r2SCAN run on rhombohedral LiAl2SbO6 (R3) finished: formation energy = -2.52 eV per atom